With LDA, we obtain for Bi₇ScO₄S₈ (No. 107) (remark: doubtful: it includes the strain energy of another functional's geometry) an energy of mixing from Bi2OS2 and Sc2OS2 in the P4/nmm structure of -3.651 meV/atom.